First-principles data

AgAu2CuGe8P8 (space group P2, #3) by DFT (r2SCAN) -> formation energy 0.18 eV/atom
SrIrZn2 (space group P63/mmc) by DFT (r2SCAN) -> formation energy -0.34 eV/atom
Zn2SiF8 (space group C2/m) by DFT (PBEsol) -> formation energy -2.64 eV/atom
PdRhSc2 (space group P4/mmm, #123) by hybrid DFT (HSE06) (remark: doubtful: it includes the strain energy of another functional's geometry) -> formation energy -1.15 eV/atom
N5Nb2Ti2Zr (space group I4mm, #107) by hybrid DFT (HSE06) (remark: doubtful: it includes the strain energy of another functional's geometry) -> formation energy -1.50 eV/atom
Ga2HfZr2 (space group P4/mbm, #127) by OFR2 -> formation energy -0.57 eV/atom
InLa6Sn2 (space group P-62m, #189) by SG4 (remark: doubtful: it includes the strain energy of another functional's geometry) -> formation energy -0.54 eV/atom
Al4SSe5 (space group Cm, #8) by DFT (r2SCAN) -> formation energy -1.04 eV/atom
Ca3RhSr (space group P-1, #2) by r2SCAN+SOC -> formation energy -0.21 eV/atom
Al5Co2NiRu2 (space group R-3m, #166) by DFT (LDA) (remark: doubtful: it includes the strain energy of another functional's geometry) -> formation energy -0.69 eV/atom
Hf3ZrSeTe7 (space group Cm) by HSE06+D3(BJ) (remark: doubtful: it includes the strain energy of another functional's geometry) -> formation energy -1.04 eV/atom
SSe2TeTiZr (space group P2/m, #10) by r2SCAN+D3(BJ) -> formation energy -1.36 eV/atom
MoN8W7 (space group Imm2, #44) by hybrid DFT (HSE06) (remark: doubtful: it includes the strain energy of another functional's geometry) -> formation energy -0.18 eV/atom
GeMgO6SiZn (space group Cm, #8) by DFT (r2SCAN) -> formation energy -2.24 eV/atom
Mg2N4SiSn (space group I-42m, #121) by hybrid DFT (HSE06) -> formation energy -0.73 eV/atom
Ba2HgAsSb (space group P21/m) by hybrid DFT (HSE06) -> formation energy -1.00 eV/atom